First-principles data

Calculations on a Zn atom (bonded to 4 O at 1.92 to 2.01 Å) in amorphous form of InGaZnO4 (defect-free, quenched sample 4) with HSE06 on r²SCAN geometries (remark: such values missed their lab check; a learned potential made the glass; the sign means little, as η is near 1) yield a nuclear quadrupole coupling constant C_Q of ⁶⁷Zn of -19.2 MHz.